We ran PET-OMat-S (machine-learned potential) on V$_2$Fe$_3$Al in P4/mmm and found that its polycrystalline shear modulus in the Voigt-Reuss-Hill approximation is 92.08 GPa, its E$_{VRH}$ is 237.1 GPa, its C11 is 285.9 GPa, its C12 is 141.9 GPa, its C13 is 128.7 GPa and its C33 is 300.4 GPa.
We ran PET-OMAD-S (machine-learned potential) on Hf$_5$W$_4$ in I4/mmm and found that its atomic volume is 18.6 A^3/atom.
When HfMo$_3$Se$_2$Te$_6$ in P3m1 is calculated with M06-SX, the calculated band-gap energy is 0.00 eV.
When L12 YPd$_3$ is calculated with rev-vdW-DF2, the average DOS within approximately ±0.2 eV of the Fermi level is 0.552 states/eV per atom and the average Fermi velocity is 4.192 10⁵ m/s.